monoclinic ordered Mg0.5Zn0.5O (Cm), Cm-type order, 44% pairs of dissimilar atoms by TPSS (remark: doubtful: it includes the strain energy of another functional's geometry) -> energy relative to the Cm order with 56% unlike pairs 0.963 meV/atom
monoclinic ordered In0.5Ga0.5As (Cm) by DFT-PBEsol -> energy relative to the Cm order with 56% unlike pairs 13.89 meV/atom